Q: What does WC give for TaNbFe2Co2Ga2 (P-4m2) (remark: doubtful: it includes the strain energy of another functional's geometry)?
A: The energy of mixing from NbFeCoGa and TaFeCoGa in the F-43m structure is -0.097 meV/atom.